First-principles data

Task: estimate the BLYP result for Cr₂Co₅Ir (I4/mmm) (remark: doubtful: it includes the strain energy of another functional's geometry).
Answer: energy of mixing from CrIr3 and CrCo3 in the Pm-3m structure 18.71 meV/atom